Fe3Co2Pt3Ni4 (space group Pm) / PBEsol / density of electronic states g(E) within roughly 0.4 eV on either side of the Fermi level: 0.857 states/eV per atom / degree of spin polarisation around E_F: -43.89 % / maximum spin magnetic moment on a single atom: 2.916 μ_B
Mn5Si3-type Si3Zr5 (space group P6_3/mcm), Si-site Cd, 1 in 12 / r2SCAN / density of electronic states g(E) within roughly 0.4 eV on either side of the Fermi level: 0.511 states/eV per atom
C2SbSc3 (space group P6_3/mmc) / PBEsol / density of electronic states g(E) within roughly 0.4 eV on either side of the Fermi level: 0.521 states/eV per atom
PdTi5 (space group Cmmm), Ti-site Ta (site 2 of 3), 1 in 20 / SOGGA / density of electronic states g(E) within roughly 0.4 eV on either side of the Fermi level: 1.471 states/eV per atom
FeLaNaO6W (space group P2_1), La-site Lu, 1 in 4 / r2SCAN / density of electronic states g(E) within roughly 0.4 eV on either side of the Fermi level: 0.121 states/eV per atom / degree of spin polarisation around E_F: -98.89 % / total spin moment per cell: 16 μ_B / maximum spin magnetic moment on a single atom: 3.594 μ_B
La2Rh5B4 (space group Fmmm), Pt substituting for Rh (site 1 of 3), 1 in 15 / r2SCAN+rVV10 / density of electronic states g(E) within roughly 0.4 eV on either side of the Fermi level: 0.357 states/eV per atom
Hf5Ge3 (space group P63/mcm), Al substituting for Ge, 1 in 12 / r2SCAN / density of electronic states g(E) within roughly 0.4 eV on either side of the Fermi level: 0.453 states/eV per atom
CV2 (space group P-3m1), vanadium-site In, 1 in 18 / r2SCAN+SOC / density of electronic states g(E) within roughly 0.4 eV on either side of the Fermi level: 0.534 states/eV per atom
Hf4SSe4Te3 (space group P1), neutral vacant Hf site (next to 2 S and 4 Se), 24-atom cell / MGGAC (remark: doubtful: the cell, or its vacuum, may be too small for this result) / density of electronic states g(E) within roughly 0.4 eV on either side of the Fermi level: 0.326 states/eV per atom
Al2AuBaGe (space group I4mm) / HSE06 / density of electronic states g(E) within roughly 0.4 eV on either side of the Fermi level: 0.260 states/eV per atom
A15 IrNb3, Ir-site Mn, 1 in 8 / r2SCAN+SOC / density of electronic states g(E) within roughly 0.4 eV on either side of the Fermi level: 0.646 states/eV per atom
AsBa2SbY2 (space group Cmcm) / vdW-DF-C09 / density of electronic states g(E) within roughly 0.4 eV on either side of the Fermi level: 1.109 states/eV per atom
S2Ta (space group R-3m), Ta-site Li, 1 in 8 / HSE06 (remark: doubtful) / density of electronic states g(E) within roughly 0.4 eV on either side of the Fermi level: 0.268 states/eV per atom
Mg3Y3Pt2Al (space group P31m), La substituting for Y, 1 in 9 / MS-B86bl / density of electronic states g(E) within roughly 0.4 eV on either side of the Fermi level: 0.661 states/eV per atom
BiSe2Ti (space group P-6m2), neutral vacant Bi site, 36-atom cell / GAM / density of electronic states g(E) within roughly 0.4 eV on either side of the Fermi level: 0.434 states/eV per atom / degree of spin polarisation around E_F: 33.93 % / maximum spin magnetic moment on a single atom: 0.705 μ_B
La4PoTe3 (space group Pm-3m), Po-site Bi, 1 in 4 / optB88-vdW / density of electronic states g(E) within roughly 0.4 eV on either side of the Fermi level: 0.771 states/eV per atom
Ge2RhRuSr2 (space group P-4m2) / HSE06 / density of electronic states g(E) within roughly 0.4 eV on either side of the Fermi level: 0.433 states/eV per atom
AsLuPt (space group P6_3/mmc), Pt-site Au, 1 in 12 / MS1 / density of electronic states g(E) within roughly 0.4 eV on either side of the Fermi level: 0.254 states/eV per atom
AlTi7 (space group Fm-3m), neutral vacant Al site, 32-atom cell / BEEF-vdW / density of electronic states g(E) within roughly 0.4 eV on either side of the Fermi level: 1.614 states/eV per atom
AuMoZr2 (space group P4/mmm) / v2-sregTM / density of electronic states g(E) within roughly 0.4 eV on either side of the Fermi level: 0.793 states/eV per atom
AgCuScY (space group P4mm), neutral antisite Ag on the Y sublattice, 32-atom cell / PBEsol / density of electronic states g(E) within roughly 0.4 eV on either side of the Fermi level: 0.791 states/eV per atom
In5GaTe4Se2 (space group P3m1) / r2SCAN / density of electronic states g(E) within roughly 0.4 eV on either side of the Fermi level: 0.408 states/eV per atom
orthorhombic NiGe (space group Pnma) / SG4 / density of electronic states g(E) within roughly 0.4 eV on either side of the Fermi level: 0.328 states/eV per atom
GaPtSc (space group Pnma), Sc-site Zr, 1 in 8 / r2SCAN / density of electronic states g(E) within roughly 0.4 eV on either side of the Fermi level: 0.508 states/eV per atom
CoTa2 (space group I4/mcm), Co-site Sn, 1 in 8 / LDA / density of electronic states g(E) within roughly 0.4 eV on either side of the Fermi level: 0.971 states/eV per atom
AgAl4Ti3 (space group P2/m), neutral vacant Ti site (next to 8 Al and 4 Ti), 32-atom cell / HSEsol / density of electronic states g(E) within roughly 0.4 eV on either side of the Fermi level: 0.506 states/eV per atom
AlGe7Zr4 (space group C2), neutral antisite Al on the Ge sublattice (site 5 of 5), 48-atom cell / HSE06 / density of electronic states g(E) within roughly 0.4 eV on either side of the Fermi level: 0.194 states/eV per atom
Ag3Hf2Pd (space group P4mm), Pd-site Au, 1 in 4 / PBEsol / density of electronic states g(E) within roughly 0.4 eV on either side of the Fermi level: 0.406 states/eV per atom
NiSi (space group Pmmn), Ni-site Ga, 1 in 16 / rev-vdW-DF2 / density of electronic states g(E) within roughly 0.4 eV on either side of the Fermi level: 0.357 states/eV per atom
Sc3Pd7 (space group P-1) / vdW-DF3-opt2 / density of electronic states g(E) within roughly 0.4 eV on either side of the Fermi level: 0.337 states/eV per atom
CoMg7Zn (space group P-6) / r2SCAN / density of electronic states g(E) within roughly 0.4 eV on either side of the Fermi level: 0.503 states/eV per atom / CoZn8–CoMg8 mixing energy (P-62m endmembers as reference): -24.90 meV/atom
C8MoSi5W2 (space group R3m), C-site Ge (site 1 of 8), 4.17% Ge / r2SCAN (remark: doubtful: the cells may differ in a second way, such as a distortion that only some of them made, so their differences needn't come from the stated change) / density of electronic states g(E) within roughly 0.4 eV on either side of the Fermi level: 0.325 states/eV per atom